Simulation summary

With HSE06, we obtain for tetragonal Ag2CuRu (#99) a volume per atom of 15 Å³ per atom.
Calculations on hexagonal NaBaAs (#187) with PBEsol yield a volume per atom of 30 Å³ per atom.
Calculations on orthorhombic LiGaSTe (#24) with r2SCAN yield a volume per atom of 24 Å³ per atom.
With r2SCAN, we obtain for trigonal In4GaAlN6 (#156) a volume per atom of 14 Å³ per atom.
With WC, we obtain for monoclinic BaIn4Bi2 (#12) a volume per atom of 31 Å³ per atom.
Calculations on monoclinic Cd6S4TeSe (#8) with Stillinger-Weber (force field) yield a volume per atom of 27 Å³ per atom.
Calculations on monoclinic Zn3HfTi2N6 (#12) with r2SCAN yield a volume per atom of 10 Å³ per atom.
Calculations on trigonal In5AlP4As2 (#156) (+2.4% biaxial strain in the (0001) plane) with GFN1-xTB (tight binding) yield a volume per atom of 27 Å³ per atom.
Calculations on tetragonal Al4PAs2Sb (#121) (+1% uniaxial strain along [100]) with r2SCAN yield a volume per atom of 24 Å³ per atom.
Calculations on tetragonal Y2PdRh (#123) with PBEsol yield a volume per atom of 20 Å³ per atom.
With PET-MAD-S 1.6 (machine-learned potential), we obtain for tetragonal Sc2AlN3 (#139) (+2.25% uniaxial strain along [001]) a volume per atom of 11 Å³ per atom.
Calculations on rhombohedral CaHgBr2 (#166) with PBEsol yield a volume per atom of 40 Å³ per atom.